Within r2SCAN meta-GGA, monoclinic V₂O₃(SO₄)₂ (P2₁/c, No. 14) is found to have a ρ of 2.77 g cm⁻³, an energy above the convex hull of competing phases of -57 meV/atom and a cohesion energy of 4.96 eV/atom.